Computed values

- BeTe (F-43m), in tension along [110], other stresses relaxed: DFT-r2SCAN Be-Te bond length (most elongated bond of this type) under a tensile strain of 12.5% 2.593 Å, Be-Te bond length (most elongated bond of this type) under a tensile strain of 15% 2.626 Å, Be-Te bond length (most elongated bond of this type) under a tensile strain of 17.5% 2.660 Å, Be-Te bond length (most elongated bond of this type) under a tensile strain of 20% 2.696 Å, Be-Te bond length (most elongated bond of this type) under a tensile strain of 22.5% 2.733 Å, Be-Te bond length (most elongated bond of this type) under a tensile strain of 25% 2.771 Å